Calculated properties

CH2CHCCH2 adsorbed on Ru(10-15) by rev-vdW-DF2 -> Bader net charge Q_ads -0.66 e, ΔΦ (after minus before adsorption) at one adsorbate per 1.35 nm² -0.39 eV, highest-frequency harmonic mode of the adsorbate 2995 cm⁻¹